{"formula": "interstitial oxygen in amorphous indium gallium oxide (In:Ga = 1:1)", "case": "at a site where it rests at charge 0 as a peroxide ion, with O bonded to Ga at 1.96 Å, Ga at 2.01 Å, and O bonded to Ga at 1.89 Å", "xc": "HSE", "remark": "a learned potential made the glass; not checked against measurements, and a related check on crystals missed; a single hole may be bound too weakly; one site in one model", "acceptor level (0/-1) below Ec [eV]": 0.64, "double acceptor level (-1/-2) below Ec [eV]": 1.20, "acceptor level (0/-1) above Ev [eV]": 1.95, "double acceptor level (-1/-2) above Ev [eV]": 1.39}
{"formula": "Cu3Au-type TaIr3", "xc": "RPBE + Boltzmann transport", "remark": "the same calculation in r2SCAN missed its lab check", "electron-phonon resistivity ρe-ph at T = 295 K [μΩ cm]": 8.85, "electron-phonon resistivity ρe-ph at T = 373 K [μΩ cm]": 11.5, "electron-phonon resistivity ρe-ph at T = 673 K [μΩ cm]": 21.6}
{"formula": "glassy ZrSiO4", "case": "reaction Zr-O + H2O → Zr-OH + H-O of one molecule with one Zr-O bond, one bond chosen for a low-lying TS, d(Zr–O) = 2.07 Å, ∠Zr–O–Zr = 99° and 155° from this bond, 5 O on the attacked Zr, 3 Zr on the leaving O", "xc": "r²SCAN+rVV10", "remark": "not checked against measurements; a learned potential made the glass; other bonds change too; the search is unsure in glasses with a metal", "insertion energy of the intact molecule from the gas phase to a site beside the bond in the empty glass [eV]": -1.40}
{"formula": "c-BN", "case": "point defect Zr_B", "xc": "r²SCAN", "r_min(Zr–N), charge state q = +1 [angstrom]": 1.89, "displacement of Zr from the lattice site in charge state +1 [angstrom]": 0.04, "r_min(Zr–N), charge state q = 0 [angstrom]": 1.89, "displacement of Zr from the lattice site in charge state 0 [angstrom]": 0.17}
{"formula": "gaseous ZnCl2(py)", "case": "name: dichloro(pyridine)zinc", "xc": "B2GP-PLYP-D3(BJ)//ωB97X-D3(BJ)", "remark": "not checked against measurements", "first vertical ionization energy [eV]": 10.40, "adiabatic ionization energy [eV]": 9.51, "EA (vertical) [eV]": 0.46, "adiabatic electron affinity (EA_a) [eV]": 0.96, "E(neutral) − E(anion) at the anion's equilibrium geometry [eV]": 1.25}
{"formula": "hexagonal La2O3", "sg": "P-3m1, no. 164", "case": "point defect Al_La, charge -1, spin 1/2, about Cs symmetry, nucleus: O with 4 La at 2.32 to 2.43 Å, 2.43 Å from the atom with the most spin, mean of 2 alike", "xc": "HSE", "remark": "the cell is far too small for this state", "isotropic ¹⁷O HFCC [MHz]": -2.07, "¹⁷O dipolar hyperfine coupling T (A∥ = a_iso + 2T) [MHz]": -3.90, "¹⁷O quadrupole coupling constant [MHz]": 0.94, "quadrupole asymmetry parameter": 0.79, "atomic spin population (Voronoi partitioning) [electrons]": 0.075, "l = 1 component of the spin population in the atom's PAW sphere [electrons]": 0.015}
{"formula": "Er-substituted m-phase HfO2 (P21/c) with an Er cation fraction of 6.25% and a compensating O-vacancy fraction of 1.56%", "case": "epitaxially strained to the (001) plane of the polar phase at +2% biaxial strain, in its own lowest-energy orientation, single Hf30Er2O63 SQS", "xc": "r²SCAN+rVV10", "remark": "not checked against measurements", "short lattice constant of the pseudocubic cell [angstrom]": 5.132, "intermediate pseudocubic lattice constant [angstrom]": 5.143, "maximum pseudocubic lattice parameter [angstrom]": 5.349}
{"formula": "low-k organosilicate glass (SiCOH) with a 2:3 CH3:Si ratio (Si27C18O45H54 supercell)", "case": "reaction Si-O + H2 → Si-H + H-O of one molecule with one Si-O bond, one bond chosen for a low TS, 1.63 Å long, coordination 3 O + 1 C at the attacked Si and 2 Si at the leaving O, angle at that O 134°", "xc": "r²SCAN+rVV10", "remark": "barely checked against measurements; the glass is a bond-switching model; probably about 0.2 eV too low, to judge by coupled cluster on molecules", "transition state energy ETS (referenced to the free gas and pristine glass) [eV]": 2.42, "reaction barrier measured from the molecule's most stable state beside the bond [eV]": 2.36}
{"formula": "gas-phase abstraction Ir(MeCp)(chd) + CH3 → Ir(cyclo[C(CH2)CHCHCHCH])(chd) + CH4", "case": "chd: 1,3-cyclohexadiene", "xc": "transition-state theory with Eckart tunneling on ωB97M-V//ωB97X-D3(BJ)", "remark": "not checked against measurements", "base-10 logarithm of the limiting high-pressure rate constant k∞ in cm³ molecule⁻¹ s⁻¹ at 100 °C": -19.3, "base-10 logarithm of the limiting high-pressure rate constant k∞ in cm³ molecule⁻¹ s⁻¹ at 200 °C": -18.3, "base-10 logarithm of the limiting high-pressure rate constant k∞ in cm³ molecule⁻¹ s⁻¹ at 300 °C": -17.5, "base-10 logarithm of the limiting high-pressure rate constant k∞ in cm³ molecule⁻¹ s⁻¹ at 400 °C": -16.9}
{"formula": "ZnInGaO4", "sg": "R3m", "case": "Gd on In's site", "xc": "DD-RSH-CAM", "remark": "not converged with the cell's size; the carriers may be the host's own; a charge may not be stable", "FWHM at 300 K of the luminescence from electron capture by a centre of charge +1 [eV]": 0.67}
{"formula": "AlMe2Cl adsorbed on dried amorphous SiO2, with strained, exposed Si and 1.4 free OH per nm²", "case": "coverage 0.69 per nm², reacted: split into AlCH3Cl (on O) and CH3 (on Si), 1 Al-C bond opened", "xc": "HSE06-D3//r²SCAN+rVV10", "remark": "the same calculation in r2SCAN+rVV10 missed its lab check; one small patch, and a learned potential made the glass; counts from the monomer, though the vapour can be largely dimers; the surface is metastable, as it has a lower form; other products may be lower", "E_ads for reactive adsorption from the gas phase (negative if exothermic) [eV]": -3.81}
{"formula": "Si nitride Si-N bond cleavage by F⁻ (Si(NH2)2F-NHSiH3 cluster, water as solvent)", "case": "4 additional explicit H₂O, etchant at 1 mol L⁻¹, associative reaction path", "xc": "LC-ωPBE-D3(BJ)/SMD//B3LYP-D4", "remark": "this method missed its lab check; in ωB97M-V/SMD it lies below a neighboring minimum, so is no barrier from that side", "ΔG_TS4 relative to the sum of the isolated reactants (H transfer, T = 25 °C) [kJ/mol]": 38.5}